First-principles data

At the r2SCAN+rVV10 level, monoclinic As2MnTe4 (C2/m) shows a Mn-projected spin moment magnitude from a calculation with spin-orbit coupling of 4.33 μB.

According to DFT (r2SCAN), orthorhombic Na3O4Pu (Cmmm) has a Pu-projected spin moment magnitude from a calculation with spin-orbit coupling of 2.48 μB.

According to DFT (r2SCAN), tetragonal FeIr9Rh2 (P4/mmm) has a Fe-projected spin moment magnitude from a calculation with spin-orbit coupling of 3.14 μB.

At the r2SCAN+U level, rhombohedral I6KNa2Pu (R3) shows a Pu-projected spin moment magnitude from a calculation with spin-orbit coupling of 4.76 μB and a spin contribution to the total magnetic moment with SOC of 4.86 μB per formula unit.

According to DFT (r2SCAN), Fe2PtCu (Pmmn) has a Fe-projected spin moment magnitude from a calculation with spin-orbit coupling of 3.00 μB, a Pt-projected spin moment magnitude from a calculation with spin-orbit coupling of 0.36 μB and a spin contribution to the total magnetic moment with SOC of 6.19 μB per formula unit.

According to r2SCAN+U, trigonal FeIrO6Zn (P-31c) has a Fe-projected spin moment magnitude from a calculation with spin-orbit coupling of 3.49 μB and an Ir-projected spin moment magnitude from a calculation with spin-orbit coupling of 0.80 μB.

According to r2SCAN+rVV10, EuMg5Bi2Sb2 (P-3m1) has a Eu-projected spin moment magnitude from a calculation with spin-orbit coupling of 6.87 μB and a spin contribution to the total magnetic moment with SOC of 6.98 μB per formula unit.

According to r2SCAN+U, TlBa2Cu2AmO7 (Pmm2) has a Cu-projected spin moment magnitude from a calculation with spin-orbit coupling of 0.50 μB and an Am-projected spin moment magnitude from a calculation with spin-orbit coupling of 5.17 μB.

At the DFT (r2SCAN) level, orthorhombic CuHfPtRu (Pmmm) shows a Ru-projected spin moment magnitude from a calculation with spin-orbit coupling of 0.35 μB and a spin contribution to the total magnetic moment with SOC of 0.40 μB per formula unit.

According to DFT (r2SCAN), tetragonal Ni3Pt4Zn (I4/mmm) has a Pt-projected spin moment magnitude from a calculation with spin-orbit coupling of 0.27 μB and a spin contribution to the total magnetic moment with SOC of 3.62 μB per formula unit.

According to DFT (r2SCAN), cubic Al8Ir4V3 (Pm-3m) has a V-projected spin moment magnitude from a calculation with spin-orbit coupling of 2.07 μB and a spin contribution to the total magnetic moment with SOC of 7.38 μB per formula unit.

According to r2SCAN+U+rVV10, monoclinic CdCl6TlV (C2/c) has a V-projected spin moment magnitude from a calculation with spin-orbit coupling of 1.75 μB.

According to r2SCAN+rVV10, monoclinic Mg2Rb3S6U (C2/m) has a U-projected spin moment magnitude from a calculation with spin-orbit coupling of 1.10 μB and a spin contribution to the total magnetic moment with SOC of 0.93 μB per formula unit.

At the r2SCAN+U+rVV10 level, trigonal Cl6KMnPu (P-31c) shows a Mn-projected spin moment magnitude from a calculation with spin-orbit coupling of 4.49 μB and a Pu-projected spin moment magnitude from a calculation with spin-orbit coupling of 4.54 μB.

At the DFT (r2SCAN) level, orthorhombic Ir2SiTi (Cmcm) shows a Ti-projected spin moment magnitude from a calculation with spin-orbit coupling of 0.22 μB.

According to DFT (r2SCAN), tetragonal GeSb2Ti4 (I4/mcm) has a Ti-projected spin moment magnitude from a calculation with spin-orbit coupling of 0.37 μB.

At the r2SCAN+U level, triclinic Cl8LiNpSn2 (P-1) shows a Np-projected spin moment magnitude from a calculation with spin-orbit coupling of 3.58 μB and a spin contribution to the total magnetic moment with SOC of 3.88 μB per formula unit.

At the DFT (r2SCAN) level, hexagonal MnSn2Zr6 (P-62m) shows a Mn-projected spin moment magnitude from a calculation with spin-orbit coupling of 2.92 μB and a spin contribution to the total magnetic moment with SOC of 2.71 μB per formula unit.

According to r2SCAN+U, monoclinic Ag2Cl8Cs3Pu (C2/m) has a Pu-projected spin moment magnitude from a calculation with spin-orbit coupling of 4.54 μB and a spin contribution to the total magnetic moment with SOC of 4.86 μB per formula unit.

According to r2SCAN+U+rVV10, hexagonal Cl3FrNi (P6_3/mmc) has a Ni-projected spin moment magnitude from a calculation with spin-orbit coupling of 1.67 μB.

According to r2SCAN+rVV10, KBeCrTe3 (Cmcm) has a Cr-projected spin moment magnitude from a calculation with spin-orbit coupling of 3.28 μB and a spin contribution to the total magnetic moment with SOC of 3.07 μB per formula unit.

At the DFT (r2SCAN) level, monoclinic HfN4Na2Np (P2/m) shows a Np-projected spin moment magnitude from a calculation with spin-orbit coupling of 1.00 μB.

According to r2SCAN+rVV10, tetragonal Br6Cs2KSn (I4/m) has a Sn-projected spin moment magnitude from a calculation with spin-orbit coupling of 0.24 μB.

At the DFT (r2SCAN) level, orthorhombic Co2H6HfZr (Amm2) shows a Co-projected spin moment magnitude from a calculation with spin-orbit coupling of 1.09 μB.